Computed values

Crystal  Functional  Bond length r(Si–F) (reactant 1, reacting bond) [Å]  Mayer bond order of the first reactant's reacting silicon–fluorine bond  Hirshfeld stockholder charge of the first reactant's silicon atom [e]  Reacting H-Cl bond distance in reactant 2 [Å]  MBO of the reacting H–Cl bond in reactant 2
the gas-phase protolysis SiCl3F + HCl → SiCl4 + HF  ωB97X-D3(BJ)  1.58  1.18  0.42  1.28  0.99